We ran r²SCAN on Sc3Zn2Ga (space group P-3m1) and found that its imaginary dielectric function ε_2 (interband only) at 0.5 eV is 7.7, its imaginary dielectric function ε_2 (interband only) at 0.75 eV is 3.0, its imaginary dielectric function ε_2 (interband only) at 1 eV is 6.8, its imaginary dielectric function ε_2 (interband only) at 1.25 eV is 16, its imaginary dielectric function ε_2 (interband only) at 1.5 eV is 25 and its imaginary dielectric function ε_2 (interband only) at 2 eV is 23.